Simulation summary

1. cubic PbZrO3 (Pm-3m, No. 221): PBE lowest zone-center optical phonon frequency (negative if imaginary) -125.1 cm-1, orientationally averaged electronic relative permittivity εr,∞ 6.829, long-wavelength refractive index n∞ averaged over polarisation directions 2.613, double refraction (ne − no) 0.000; vs measured: PbZrO3 (Pbam): electronic permittivity = 4.8, refractive index = 2.16 (at 589 nm, least principal value)
2. Pb6SSe2Te3 (C2/m, No. 12), (001) biaxial strain, ε = +1.2%: GFN1-xTB (tight binding) ΔE vs. the undeformed cell 2.024 meV atom⁻¹, average of the two in-plane principal stresses (tension taken as positive) 0.993 GPa